Formula; Space group; System; Functional; D(E) averaged from about 0.4 eV below to about 0.4 eV above EF [states/eV per atom]
Sn2Co; No. 140; Sn-site Ti, 1 of 16 replaced; optB88-vdW; 0.606
CoRhLa6; No. 148; -; HSE06; 0.899